DFT results

LAK on r2SCAN geometries predicts that a Ga atom (bonded to 4 O; to 5 O without the defect; 2.32 Å from the defect) at an O vacancy (charge +2; the missing O was bonded to 3 In and 1 Ga; nearest metals In at 2.2 Å, In at 2.3 Å, Ga at 2.3 Å, In at 2.7 Å and In at 3.4 Å) in non-crystalline InGaZnO4 formed by cooling at 270 kelvin per picosecond (remark: such values missed their lab check; a learned potential made the glass; the structure isn't a minimum in HSE06) has a quadrupole coupling C_Q of ⁷¹Ga of 23.3 MHz.